With RPBE on rescaled r²SCAN geometries, we obtain for the Ti-H pair (Ti on Cu's site and interstitial H) in Cu (Fm-3m) (108-site supercell) (remark: not checked against measurements) a binding energy of the lowest-energy configuration found (positive = attractive) of 0.137 eV.